With r²SCAN, we obtain for the As_Si substitutional defect at the Σ11 (113) symmetric [1-10]-tilt grain boundary in fluorite CoSi2 (substituting on the most open Si site, one solute atom per 0.94 nm²) (remark: not checked against measurements) a segregation energy from a substitutional site in bulk CoSi2 (negative if bound) of -0.14 eV. Calculations on Cu substituting for Co at the coincidence interface of Si-terminated CoSi2(111) with Ta-terminated WC-type TaN(0001) (substituting for Co 1.8 Å from the interface plane, one solute atom per 0.86 nm², matched at 7:12 surface cells, rotated by 10.9°, TaN strained by -2.2% and -2.2%) with r²SCAN (remark: not checked against measurements; an idealized interface, with no sites tried inside the TaN) yield a segregation energy from a substitutional site in bulk CoSi2 (negative if bound) of 0.23 eV. With r²SCAN, we obtain for substitutional Co on the Si site at the Si-terminated CoSi2(111)/β-Si3N4(0001) coincidence interface (substituting on the most open Si site, one antisite atom per 0.49 nm², matched at 4:1 surface cells, rotated by 0°, Si3N4 strained by -1.2% and -1.2%) (remark: not checked against measurements; an idealized interface, with no sites tried inside the Si3N4; the antisite atom relaxes over 1 Å off that site) a segregation energy from a substitutional site in bulk CoSi2 (negative if bound) of 0.37 eV.